Simulation summary

I4/mmm SnF4(001) on Pnma GaO2H(100) by r2SCAN+rVV10 with HSE06 band edges -> VBO (SnF4 relative to GaO2H) -3.28 eV, CBO (SnF4 relative to GaO2H) -3.26 eV
tellurium trioxide (01-12)/rhombohedral gallium oxide (01-12), fit 2 by r2SCAN+rVV10 with HSE06 band edges -> VBO (TeO3 relative to Ga2O3) -0.733 eV, CBO (TeO3 relative to Ga2O3) -2.22 eV
bismuth oxychloride (001)/magnesium germanium phosphide (001), fit 2 by r2SCAN+rVV10 with HSE06 band edges -> VBO (BiOCl relative to MgGeP2) -2.27 eV, CBO (BiOCl relative to MgGeP2) -0.993 eV
boron subarsenide (0001)/silicon carbide (111)B (F-43m), fit 2 by r2SCAN+rVV10 with HSE06 band edges -> VBO (B6As relative to SiC) 0.194 eV, CBO (B6As relative to SiC) 1.36 eV
GST (0001)/lanthanum oxyfluoride (101) by r2SCAN+rVV10 with HSE06 band edges -> VBO (Ge2Sb2Te5 relative to LaOF) 2.31 eV, CBO (Ge2Sb2Te5 relative to LaOF) -3.75 eV
barium oxide (100)/copper tantalum selenide (100) by r2SCAN+rVV10 with HSE06 band edges -> VBO (BaO relative to Cu3TaSe4) 0.0447 eV, CBO (BaO relative to Cu3TaSe4) 0.877 eV
magnesium chloride (0001)/MgPSe3 (0001) by r2SCAN+rVV10 with HSE06 band edges -> VBO (MgCl2 relative to MgPSe3) -2.38 eV, CBO (MgCl2 relative to MgPSe3) 1.62 eV
Pnma YAlO3(100) on P21/m Zn3Mo2O9(001) by r2SCAN+rVV10 with HSE06 band edges -> VBO (YAlO3 relative to Zn3Mo2O9) -0.695 eV, CBO (YAlO3 relative to Zn3Mo2O9) 2.26 eV